{"formula": "a free-standing (100) film of 6 cation layers cut from monoclinic (P21/c) HfO2", "case": "with 2 × (O replaced by NH) on each face per 27 Å² cell", "xc": "r²SCAN+rVV10", "remark": "not checked against measurements; sensitive to the arrangement of H; the k-mesh can miss a band edge", "IP (average of both sides) [eV]": 5.79, "χ (mean of both faces) [eV]": 1.79, "calculated energy band gap (counting any surface states) [eV]": 4.00}
{"formula": "freestanding ZrO2 membrane with (111) faces and 5 cation layers, derived from the polar oIII polymorph (Pca2_1)", "case": "polar axis along c, 5 H2O adsorbed on each surface per 46 Å² cell", "xc": "r²SCAN+rVV10", "remark": "the same calculation in HSE06 missed its lab check; some molecules are loosely bound and turn easily; sensitive to the arrangement of H; the k-mesh can miss a band edge", "E_vac − E_VBM(bulk) at the positive polar surface [eV]": 5.43, "ionization energy from the bulk VBM at the negative polar surface [eV]": 7.49}
{"formula": "freestanding Hf0.5Zr0.5O2 membrane with (010) faces and 6 cation layers, derived from the polar oIII polymorph (Pca2_1)", "case": "polar axis: c, ordering: alternate Hf and Zr planes, adsorbate loading per face: 1 HF per 27 Å²", "xc": "r²SCAN+rVV10", "remark": "the same calculation in HSE06 missed its lab check; sensitive to the arrangement of H; the k-mesh can miss a band edge", "bulk-referenced ionization potential (average of the two surfaces) [eV]": 8.30}